LaRuSn2 (Cmcm), (112) surface by r2SCAN -> electron work function 3.6 eV
RhCo4 (P21/m, no. 11), (20-1) slab by r2SCAN -> electron work function 4.7 eV
Cu4Te5Se (Pmmn), (201) surface by r2SCAN -> electron work function 5.1 eV
Fe3Ge (Pm-3m, no. 221), (211) slab by r2SCAN -> electron work function 4.5 eV
InRu5Hf4 (R-3m, no. 166), (0001) slab by r2SCAN -> electron work function 4.3 eV
Ni4Mn (I4/m, no. 87), (121) slab by r2SCAN -> electron work function 4.8 eV
TiCo2B4 (Immm), (110) surface, no spin by r2SCAN -> electron work function 4.8 eV
Zr4NbC5 (I4/mmm), (110) surface by r2SCAN -> electron work function 3.7 eV
Sb2AsSe (R-3m, no. 166), (01-15) slab by r2SCAN+rVV10 -> electron work function 4.3 eV
TaFeGe (Pnma), (210) surface, no spin by PBEsol -> electron work function 4.7 eV
FeCo6Al3 (P21/m), (010) surface by r2SCAN -> electron work function 4.8 eV
La5GaSn2 (I4/mcm), (001) surface by r2SCAN -> electron work function 3.0 eV
Heusler InZrAu2 (Fm-3m, no. 225), (111) slab by r2SCAN -> electron work function 4.6 eV
CuNiY (Cmcm, no. 63), (130) slab, spin polarization neglected by r2SCAN -> electron work function 3.4 eV
α-ThSi2-type lanthanum digermanide, (107) slab by r2SCAN -> electron work function 3.8 eV
KCu3Sb2 (C2/m), (20-5) surface by r2SCAN -> electron work function 3.0 eV
Y12Ni6Tl (Im-3), (100) surface by r2SCAN -> electron work function 3.1 eV
Mo4W3Nb2 (P-3m1, no. 164), (01-12) slab by r2SCAN -> electron work function 3.9 eV
tungsten tetraboride (WB4) (P63/mmc, no. 194), (10-11) slab by r2SCAN+rVV10 -> electron work function 5.2 eV
thallium (Tl) (Fm-3m, no. 225), (100) slab by r2SCAN -> electron work function 3.5 eV; vs experiment: Tl (phase not stated): work function = 3.84 eV (polycrystal, not well substantiated, contact potential difference)
Ni5Sc (P6/mmm, no. 191), (11-20) slab by r2SCAN -> electron work function 4.4 eV
TiZn8Mg18O27 (R-3m, no. 166), (100) slab by r2SCAN -> electron work function 2.2 eV
AgCu7 (P4/mmm, no. 123), (110) slab by r2SCAN -> electron work function 4.4 eV
ReWHf (Imma, no. 74), (121) slab by r2SCAN -> electron work function 4.3 eV
Cr4Mo5 (I4/mmm, no. 139), (211) slab, spin polarization neglected by LDA -> electron work function 4.5 eV
Mn5Al (P2/m), (10-2) surface by r2SCAN -> electron work function 4.2 eV
V5GaC2 (Immm), (013) surface by r2SCAN -> electron work function 3.9 eV
Bi2ZnBa (I4/mmm, no. 139), (118) slab by PBEsol -> electron work function 3.5 eV
Zr3P (P42/n, no. 86), (110) slab by r2SCAN -> electron work function 3.1 eV
Mo7Cr (R-3m), (01-12) surface by r2SCAN -> electron work function 4.6 eV
Hg5Gd (Cmmm, no. 65), (131) slab by r2SCAN -> electron work function 3.8 eV
ScRuP (Pnma), (112) surface by r2SCAN -> electron work function 4.0 eV